Computed values

Formula  Space group  System  Theory  Remark  Formation energy [eV]
PbZrO3  No. 74  neutral Pb_Zr center, 30-atom cell, from the pure elements  r2SCAN  -  8.29
LaHfCo10  No. 47  neutral V_Co center (site 2 of 5), 24-atom cell, from the pure elements  PET-OMat-S (machine-learned potential)  -  1.22
In4GaNAs4  No. 82  neutral V_In center, 30-atom cell, from the pure elements  PBEsol  -  3.63
tI32-BaGe3  -  neutral C_i center, 32-atom cell, from the pure elements  PBEsol  -  2.30
HfGeO4  No. 125  neutral V_Ge center, 48-atom cell, from the pure elements  SOGGA11  doubtful: it includes the strain energy of another functional's geometry  11.09
MgCr6P4  No. 187  neutral Mg_Cr center (11-fold site), 33-atom cell, from the pure elements  PBEsol  -  1.30
Sr2Au2PAs  No. 187  neutral V_Au center (next to 3 P), 24-atom cell, from the pure elements  PBEsol  -  0.99
La3Pt4Ge2  No. 12  neutral V_La center (site 1 of 2), 27-atom cell, from the pure elements  PBEsol  doubtful: the cell's symmetry or starting geometry may have kept it from a lower structure  4.84
RbLi2F3  No. 139  neutral V_F center (4-fold site), 30-atom cell, from the pure elements  HSE06  doubtful: it includes the strain energy of another functional's geometry  6.93
Hf4ZnN2  No. 11  neutral H_i center, 28-atom cell, from the pure elements  r2SCAN  -  -0.58
Ti3Zn2N  P4132  neutral Ti vacancy, 24-atom cell, from the pure elements  HSE06  doubtful: it includes the strain energy of another functional's geometry  2.39
Zr2In  No. 194  neutral V_Zr center (14-fold site), 36-atom cell, Zr-rich  PET-MAD-S 1.6 (machine-learned potential)  -  1.90
Mg3Zn2Sn  No. 123  neutral Mg_Sn center, 54-atom cell, from the pure elements  BLYP  doubtful: it includes the strain energy of another functional's geometry  -0.23
Mg2AuZn3  No. 69  neutral V_Mg center (next to 4 Au, 2 Mg and 8 Zn), 36-atom cell, from the pure elements  HSE06  doubtful: it includes the strain energy of another functional's geometry  1.40
Hf4IrZn3  No. 47  neutral V_Hf center (next to 6 Hf, 4 Ir and 4 Zn), 32-atom cell, from the pure elements  HSE06  doubtful: it includes the strain energy of another functional's geometry  1.25
Hf2ZrS4Te2  No. 156  neutral V_Zr center, 36-atom cell, from the pure elements  r2SCAN  doubtful: it includes the strain energy of another functional's geometry  5.04
Cu3BiO4  Pm-3n  neutral Bi vacancy, 32-atom cell, from the pure elements  r2SCAN  -  2.13
Ir2Co2PtAl5  No. 12  neutral V_Al center (next to 6 Al, 3 Co, 3 Ir and 2 Pt), 30-atom cell, from the pure elements  r2SCAN+SOC  doubtful: it includes the strain energy of another functional's geometry  2.60
Ti6C5F  No. 12  neutral V_C center (site 2 of 3), 36-atom cell, from the pure elements  HSE06  doubtful: it includes the strain energy of another functional's geometry  2.28
Li2UMo2O10  No. 2  neutral V_O center (site 4 of 5), 30-atom cell, from the pure elements  PBEsol  doubtful: the cell isn't fully relaxed  4.91
Ti2Si  No. 157  neutral V_Ti center (11-fold site), 27-atom cell, Si-rich  LDA  doubtful: it includes the strain energy of another functional's geometry  3.03
Sc7As2Te2  No. 44  neutral V_Te center (7-fold site), 33-atom cell, from the pure elements  HSE06  doubtful: it includes the strain energy of another functional's geometry  3.94
SnSi7Ge8  No. 38  neutral V_Si center (site 4 of 4), 32-atom cell, from the pure elements  r2SCAN  -  2.58
NbW2MoS8  No. 44  neutral V_S center (site 3 of 4), 24-atom cell, from the pure elements  HSE06+D3(BJ)  doubtful: it includes the strain energy of another functional's geometry  4.30
TiNbZn4  No. 216  neutral B_i center, 24-atom cell, from the pure elements  rVV10  doubtful: it includes the strain energy of another functional's geometry  1.63
In6N2P3As  No. 8  neutral V_P center (site 1 of 2), 36-atom cell, from the pure elements  r2SCAN+D3(BJ)-ATM  -  1.91
CrPd14Te  No. 123  neutral Te_Pd center (site 3 of 5), 32-atom cell, from the pure elements  r2SCAN+rVV10  -  -1.22
La3PSe2  No. 12  neutral Se_P center, 36-atom cell, from the pure elements  PBEsol  -  -0.66
FeRh4  No. 139  neutral N_i center, 25-atom cell, Rh-rich  PBEsol  not the ground state  0.21
ScTaCr4  F-43m  neutral Sc vacancy, 24-atom cell, from the pure elements  r2SCAN  -  5.19
Ti3CoAl8  P2/m  neutral Ti vacancy (next to 12 Al), 24-atom cell, from the pure elements  LDA  doubtful: it includes the strain energy of another functional's geometry  2.37
Ca2CoNiN2  No. 47  neutral V_N center (next to 2 Co), 24-atom cell, from the pure elements  MACE-MPA-0 (machine-learned potential)  -  3.57